Simulation summary

Calculations on Zn_Ni^0 in Zr3PtNi2Zn3 in P31m, trigonal (calculated in a cell of 27 atoms) with r²SCAN yield a DOS within ~0.4 eV of EF of 0.642 states/eV per atom.
With mBEEF, we obtain for Bi_Si in Co2HfSi2 in I4/mmm, tetragonal (1 of 10 replaced) a DOS within ~0.4 eV of EF of 0.504 states/eV per atom.